First-principles data

* Co5Al2Cu (P3m1): PET-OMat-S (machine-learned potential) heat of formation -0.07 eV per atom